Task: estimate the HSE06 result for oxygen vacancy (V_O) close to the interface between amorphous SiO₂ and amorphous InGaZnO₄ (z = 5.3 Å into a-InGaZnO₄ (z = 0 at interface 2), bonding neighbors: 2 In, 2 Zn) (remark: one site in one model; one charge is only metastable; the glass itself may hold the carrier; not converged with the cell's size; a lower structure may be missing; this method missed its lab check).
Answer: thermodynamic transition level ε(+2/0) relative to the valence band maximum of amorphous InGaZnO₄ 3.11 eV, separation between the amorphous InGaZnO₄ conduction-band edge and the +2/0 trap level, E_C − E_t -0.48 eV, thermodynamic transition level ε(+2/0) relative to the valence band maximum of amorphous SiO₂ 4.29 eV and separation between the amorphous SiO₂ conduction-band edge and the +2/0 trap level, E_C − E_t 3.19 eV

Q: What does r²SCAN give for N_O near the a-Al₂O₃/a-InGaZnO₄ interface (z = 2.5 Å into amorphous InGaZnO₄, with z = 0 at interface 1) (remark: one site in one model; the glass itself may hold the carrier; includes a wider rearrangement of the stack; its depth differs with its charge; the same calculation in HSE06 missed its lab check)?
A: The thermodynamic transition level ε(+3/+1) relative to the valence band maximum of amorphous InGaZnO₄ is 0.86 eV.

Task: estimate the HISS result for oxygen vacancy (V_O) close to the interface between amorphous HfO₂ and amorphous InGaZnO₄ (0.1 Å deep in the a-InGaZnO₄ layer measured from interface 2, bonded to 2 Hf, 1 In and 1 Zn) (remark: one site in one model; one charge is only metastable; the glass itself may hold the carrier; a nearby site is lower; a lower state of another sort isn't counted; a lower structure may be missing; the same calculation in HSE06 missed its lab check).
Answer: thermodynamic transition level ε(+2/0) relative to the valence band maximum of amorphous InGaZnO₄ 4.46 eV